{"compound": "θ-Al2O3", "space_group": "C2/m", "system": "N on O's site next to interstitial H, in its lowest form at each charge", "method": "HSE06 hybrid DFT", "remark": "the pair may not be bound; not checked against measurements", "change in defect formation energy at -1.5% volumetric strain under hydrostatic deformation, charge state -2, Fermi level at the VBM [meV]": 192, "change in defect formation energy at +1.5% volumetric strain under hydrostatic deformation, charge state -2, Fermi level at the VBM [meV]": -188, "formation energy at -2% (001) biaxial strain relative to the unstrained crystal, charge state -2, Fermi level at the valence band maximum [meV]": 332, "formation energy at +2% (001) biaxial strain relative to the unstrained crystal, charge state -2, Fermi level at the valence band maximum [meV]": -307, "change in defect formation energy at -1% strain under uniaxial stress along [100], charge state -2, Fermi level at the VBM [meV]": 63, "change in defect formation energy at +1% strain under uniaxial stress along [100], charge state -2, Fermi level at the VBM [meV]": -58}
{"compound": "beta-Ga2O3", "space_group": "C2/m", "system": "Ca on Ga's site next to interstitial Li, in its lowest form at each charge", "method": "HSE06 hybrid DFT", "remark": "the supercell may bias an open shell's anisotropy; not checked against measurements", "change in defect formation energy at -1.5% volumetric strain under hydrostatic deformation, charge state +1, Fermi level at the VBM [meV]": 322, "change in defect formation energy at +1.5% volumetric strain under hydrostatic deformation, charge state +1, Fermi level at the VBM [meV]": -323, "formation energy at -2% (001) biaxial strain relative to the unstrained crystal, charge state +1, Fermi level at the valence band maximum [meV]": 783, "formation energy at +2% (001) biaxial strain relative to the unstrained crystal, charge state +1, Fermi level at the valence band maximum [meV]": -682, "change in defect formation energy at -1% strain under uniaxial stress along [100], charge state +1, Fermi level at the VBM [meV]": 157, "change in defect formation energy at +1% strain under uniaxial stress along [100], charge state +1, Fermi level at the VBM [meV]": -156}